Compound & Symmetry & Functional & Remark & Wavenumber of the LO mode at the zone centre [cm^-1] \\
\hline
trippkeite (copper(II) metaarsenite) & - & r2SCAN+U & the highest of several in any direction; with HSE06's ε∞ & 782 \\
zircon-type yttrium vanadate & - & DFT-PBE & the highest of several in any direction & 927 \\
rutile MgF2 & P42/mnm & r2SCAN+D3 & the highest of several in any direction & 632 \\
9R-barium ruthenium trioxide & R$\bar{3}$m & HSEsol & the highest of several in any direction & 788 \\
spinel ZnGa2O4 & Fd-3m & hybrid DFT (HSE06) & the highest of several & 679 \\
portlandite calcium dihydroxide & - & r2SCANh & the highest of several in any direction & 3866 \\
monoclinic nickel tungsten oxide & - & r2SCAN+D4 & the highest of several in any direction; with HSE06's ε∞ & 901 \\
orthorhombic YFO & Pnma & RPBE & the highest of several in any direction & 543 \\
sulvanite Cu$_{3}$VS$_{4}$ & - & r2SCAN+D4 & the highest of several & 461 \\
manganese tungsten oxide & P2/c & DFT (r2SCAN) & the highest of several in any direction; with HSE06's ε∞ & 879 \\
delafossite copper(I) chromite & - & BLYP & the highest of several in any direction & 674 \\
perovskite potassium trifluoromagnesate & Pm$\bar{3}$m & PBE0 & the highest of several & 546 \\